DFT results

TiIn (P4/mmm) was studied in PBEsol, harmonic, where its minimum PBEsol ω_opt at Γ (< 0 if imaginary) equals 172 cm^-1, its PBEsol maximum zone-center phonon frequency without the nonanalytic term equals 240 cm^-1, its PBEsol frequency of the softest cell-doubling mode (negative values denote imaginary modes) equals 92 cm^-1, its PBEsol minimum phonon frequency ω_min (negative if imaginary, otherwise set to 0) equals 0 cm^-1, its upper edge of the PBEsol phonon spectrum equals 275 cm^-1 and its PBEsol mean phonon frequency ⟨ω⟩ equals 164 cm^-1.
Within PBEsol, harmonic, K3Au3Sb2 (R-3m) is found to have a minimum PBEsol ω_opt at Γ (< 0 if imaginary) of 37 cm^-1, a PBEsol maximum zone-center phonon frequency without the nonanalytic term of 191 cm^-1, a PBEsol frequency of the softest cell-doubling mode (negative values denote imaginary modes) of 19 cm^-1, a PBEsol minimum phonon frequency ω_min (negative if imaginary, otherwise set to 0) of 0 cm^-1, an upper edge of the PBEsol phonon spectrum of 197 cm^-1 and a PBEsol mean phonon frequency ⟨ω⟩ of 89 cm^-1.